- monoclinic ZrHfSe₆ (Pm, no. 6): rev-vdW-DF2 density of states within about 0.2 eV of the Fermi energy 0.104 states/eV per atom